- Ni-Be compound Ni$_{5}$Be$_{3}$ (space group P4/mmm): r²SCAN calculated density 7.32 g cm⁻³, E$_{hull}$ (compound itself excluded from the hull) 20 meV atom⁻¹, energy of cohesion 4.66 eV atom⁻¹, density of states at the Fermi level 0.46 per eV per atom
- magnesium cobalt silicide (MgCoSi$_{2}$) (space group Cmcm), (110) slab, nonmagnetic calculation: r²SCAN WF 3.90 eV